First-principles data

D019 AlTi<sub>3</sub> by r2SCAN -> high-energy cut-off of the phonon spectrum 41 meV
Pd3V2S8 (P-3m1), at 300 K by r2SCAN+rVV10 -> phonon thermal conductivity 2.6 W/(m K), lattice thermal conductivity κ<sub>l</sub> in the absence of isotopic disorder 2.6 W/(m K), κ<sub>lat</sub> (grain size 100 nm) 1.7 W/(m K), phonon thermal diffusivity 1.6 mm²/s, isochoric heat capacity per unit volume 1.63 MJ/(m³ K), anharmonic linewidth/frequency (heat-capacity-weighted, %) 0.89
KSbZn (P6<sub>3</sub>/mmc, no. 194) by r2SCAN+rVV10 -> highest lattice vibrational frequency 229 cm^-1, frequency of the uppermost LO branch as q → 0 229 cm^-1, average phonon frequency 117 cm^-1, T<sub>D</sub> derived from the average phonon frequency 224 K, maximum phonon gap 26 cm^-1, vibrational zero-point energy 21.7 meV per atom
As<sub>2</sub>Ni<sub>4</sub>Sc (P4<sub>2</sub>/mnm, no. 136) by r2SCAN -> Drude plasma energy 2.9 eV, rms Fermi velocity 0.29 ×10⁶ m/s, density of states at the Fermi level for both spins 0.52 per eV per atom, λ<sub>ep</sub> 0.26, transport electron-phonon coupling constant 0.26, phonon energy at 50% of the integrated transport EPC strength λ<sub>tr</sub> 18 meV
ScGaO3 (P63cm), electrons by HSE06 + SOC -> absolute Seebeck coefficient S(T = 900 K) at doping level N = 1e+18 cm⁻³ -528 μV K⁻¹, absolute Seebeck coefficient S(T = 900 K) at doping level N = 1e+19 cm⁻³ -332 μV K⁻¹, absolute Seebeck coefficient S(T = 900 K) at doping level N = 1e+20 cm⁻³ -155 μV K⁻¹
NiO<sub>6</sub>Sr<sub>2</sub>Zr (Fm-3m, no. 225) by r2SCAN+U (remark: has imaginary modes; without LO-TO splitting) -> highest phonon wavenumber at q = 0 (without LO–TO splitting) 806 cm^-1
BaCuF<sub>4</sub> (Cmc2<sub>1</sub>, no. 36) by r2SCAN (remark: without LO-TO splitting) -> highest phonon wavenumber at q = 0 (without LO–TO splitting) 541 cm^-1
ordered Mg<sub>0.2</sub>Zn<sub>0.8</sub>Te (P3m1, no. 156) by r2SCAN and r2SCAN+rVV10 -> ω<sub>LO</sub>,max 304 cm^-1
Ni<sub>2</sub>P<sub>4</sub>Sr (Fddd, no. 70) by r2SCAN -> √⟨u_a²⟩ of Sr at 298 K 0.091 Å, rms displacement u<sub>rms</sub> of Sr along [010] at T = 298 K 0.077 Å, rms vibrational amplitude of strontium in the c direction at 298 K 0.133 Å, √⟨u_a²⟩ of Ni at 298 K 0.078 Å, rms displacement u<sub>rms</sub> of Ni along [010] at T = 298 K 0.086 Å, rms vibrational amplitude of nickel in the c direction at 298 K 0.071 Å
CuAu-ordered Ga<sub>0.5</sub>Al<sub>0.5</sub>N (P-4m2, no. 115), holes by HSE06 + SOC -> absolute Seebeck coefficient S(T = 600 K) at doping level N = 1e+18 cm⁻³ 737 μV K⁻¹, absolute Seebeck coefficient S(T = 600 K) at doping level N = 1e+19 cm⁻³ 539 μV K⁻¹, absolute Seebeck coefficient S(T = 600 K) at doping level N = 1e+20 cm⁻³ 344 μV K⁻¹, absolute Seebeck coefficient S(T = 600 K) at doping level N = 1e+21 cm⁻³ 172 μV K⁻¹
O<sub>4</sub>Ti<sub>2</sub>V (Fdd2, no. 43) by r2SCAN+U and HSE06 -> static k value 16.2
NdPdBi (F-43m) by HSE06 -> thermopower S (undoped, T = 300 K) 178 μV K⁻¹, thermopower S (undoped, T = 600 K) 76 μV K⁻¹, thermopower S (undoped, T = 900 K) 41 μV K⁻¹
N<sub>8</sub>Ti<sub>7</sub>W (Fm-3m, no. 225) by r2SCAN (remark: has imaginary modes; without LO-TO splitting) -> highest phonon wavenumber at q = 0 (without LO–TO splitting) 605 cm^-1
ScBr3 (R-3), electrons by r2SCAN + SOC -> (S²σ/τ)_max at T = 300 K 21 ×10¹⁰ W/(m K² s), (S²σ/τ)_max at T = 600 K 24 ×10¹⁰ W/(m K² s), (S²σ/τ)_max at T = 900 K 22 ×10¹⁰ W/(m K² s)
LuCuO2 (P63/mmc), at 300 K by r2SCAN -> 50% thermal conductivity accumulation frequency 46 cm^-1, 90% thermal conductivity accumulation frequency 119 cm^-1
HgIn<sub>2</sub>S<sub>4</sub> thiospinel by r2SCAN -> average longitudinal optical (LO) phonon energy 28 meV
CHf<sub>2</sub>N<sub>4</sub> (P-3m1, no. 164), electrons by HSE06 + SOC -> absolute Seebeck coefficient S(T = 300 K) at doping level N = 1e+18 cm⁻³ -571 μV K⁻¹, absolute Seebeck coefficient S(T = 300 K) at doping level N = 1e+19 cm⁻³ -374 μV K⁻¹, absolute Seebeck coefficient S(T = 300 K) at doping level N = 1e+20 cm⁻³ -188 μV K⁻¹, absolute Seebeck coefficient S(T = 300 K) at doping level N = 1e+21 cm⁻³ -45 μV K⁻¹
Al<sub>3</sub>N<sub>5</sub>Sr<sub>3</sub> (P-1, no. 2), electrons by r2SCAN + SOC -> peak τ-scaled power factor σS²/τ at 300 K under the constraint abs(S) ≥ 100 μV K⁻¹ 2.4 ×10¹⁰ W/(m K² s)
O<sub>2</sub>S (Aea2, no. 41) by r2SCAN+rVV10 -> phonon contribution to the Helmholtz free energy (T = 50 K) 74 meV per atom, phonon contribution to the Helmholtz free energy (T = 100 K) 69 meV per atom, phonon contribution to the Helmholtz free energy (T = 200 K) 49 meV per atom, phonon contribution to the Helmholtz free energy (T = 298 K) 21 meV per atom, phonon contribution to the Helmholtz free energy (T = 600 K) -100 meV per atom, phonon contribution to the Helmholtz free energy (T = 1000 K) -312 meV per atom
MgMnO<sub>2</sub> (R-3m, no. 166), at 300 K by r2SCAN+U -> phonon thermal conductivity 14 W/(m K), lattice thermal conductivity κ<sub>l</sub> in the absence of isotopic disorder 14 W/(m K), κ<sub>lat</sub> (grain size 100 nm) 9.5 W/(m K), phonon thermal diffusivity 4.3 mm²/s, isochoric heat capacity per unit volume 3.28 MJ/(m³ K), anharmonic linewidth/frequency (heat-capacity-weighted, %) 2.1
F<sub>4</sub>Rh (Fdd2, no. 43) by PBEsol+U -> frequency of the most intense IR-active phonon 503 cm^-1, maximum IR mode intensity 378 km/mol, total integrated IR intensity 1198 km/mol, ω<sub>LO</sub>,max 703 cm^-1
ordered Hf<sub>0.5</sub>Zr<sub>0.5</sub>O<sub>2</sub> (P-1, no. 2), at 600 K by r2SCAN -> phonon thermal conductivity 5.0 W/(m K), lattice thermal conductivity κ<sub>l</sub> in the absence of isotopic disorder 5.0 W/(m K), κ<sub>lat</sub> (grain size 100 nm) 4.1 W/(m K), phonon thermal diffusivity 1.5 mm²/s, isochoric heat capacity per unit volume 3.28 MJ/(m³ K), anharmonic linewidth/frequency (heat-capacity-weighted, %) 3.4
C<sub>3</sub>Cu<sub>2</sub>S<sub>3</sub> (P-1, no. 2), electrons by r2SCAN + SOC (remark: The undoped crystal's own electrons and holes change the coefficient by 10 μV/K or more up to 10²¹ per cm³ at 300 K, up to 10²¹ at 600 K and up to 10²¹ at 900 K, and the second set's often at heavier doping and lower temperature too. Those values hang on the overlap, and on giving electrons and holes the same relaxation time. r2SCAN can close a real gap. HSE06 gives these bands no gap) -> (S²σ/τ)_max at T = 300 K 2.7 ×10¹⁰ W/(m K² s), (S²σ/τ)_max at T = 600 K 7.7 ×10¹⁰ W/(m K² s), (S²σ/τ)_max at T = 900 K 11 ×10¹⁰ W/(m K² s)
scheelite-type O<sub>4</sub>VY (I4<sub>1</sub>/a, no. 88), at 600 K by r2SCAN -> frequency at 50% cumulative lattice thermal conductivity for 100 nm grains 101 cm^-1, frequency at 90% cumulative lattice thermal conductivity for 100 nm grains 325 cm^-1
MnO<sub>4</sub>Sb (Cmmm, no. 65) by HSE06 -> optical permittivity ε<sub>opt</sub> 4.38, refractive index n 2.09, birefringence magnitude 0.362, optical reflectivity at photon energies below E<sub>g</sub> 0.125, electronic polarizability α<sub>e</sub> 8.64 Å³ per formula unit
Se<sub>2</sub>Zr (P6<sub>3</sub>mc, no. 186) by r2SCAN+rVV10 -> mean force-constant self-term for Zr 142 N/m, mean force-constant self-term for Se 112 N/m
BiSbO3 (Pnnm) by r2SCAN+rVV10 -> mean force-constant self-term for Bi 269 N/m, mean force-constant self-term for Sb 301 N/m, mean force-constant self-term for O 181 N/m
CaCuS<sub>2</sub>SeY (Cmcm, no. 63), electrons by HSE06 + SOC -> absolute Seebeck coefficient S(T = 900 K) at doping level N = 1e+18 cm⁻³ -611 μV K⁻¹, absolute Seebeck coefficient S(T = 900 K) at doping level N = 1e+19 cm⁻³ -414 μV K⁻¹, absolute Seebeck coefficient S(T = 900 K) at doping level N = 1e+20 cm⁻³ -222 μV K⁻¹, absolute Seebeck coefficient S(T = 900 K) at doping level N = 1e+21 cm⁻³ -74 μV K⁻¹
Hg2Cd2ZnTe5 (I-4m2) by r2SCAN+rVV10 and r2SCAN (remark: signs depend on the cell's orientation) -> piezoelectric coefficient d<sub>15</sub> -3.2 pC/N, piezoelectric coefficient d<sub>31</sub> -1.6 pC/N
wurtzite ZnSe (P63mc), holes by PBEsol on HSE06 bands + SOC -> drift mobility at 300 K 66 cm2/V·s, μ<sub>w</sub> (300 K) 37 cm2/V·s, diffusion coefficient D at 300 K 1.7 cm²/s, momentum scattering time (300 K) 30 fs, acoustic phonon contribution to resistivity (to the nearest 5%) 5, conductivity effective mass at 300 K 0.81 m_0
LiN3 (C2/m) by r2SCAN -> ω<sub>LO</sub>,max 2302 cm^-1
O<sub>13</sub>Ti<sub>7</sub> (P-1, no. 2) by r2SCAN+U -> √⟨u_a²⟩ of Ti at 298 K 0.066 Å, rms displacement u<sub>rms</sub> of Ti along [010] at T = 298 K 0.068 Å, rms vibrational amplitude of titanium in the c direction at 298 K 0.066 Å, √⟨u_a²⟩ of O at 298 K 0.073 Å, rms displacement u<sub>rms</sub> of O along [010] at T = 298 K 0.074 Å, rms vibrational amplitude of oxygen in the c direction at 298 K 0.073 Å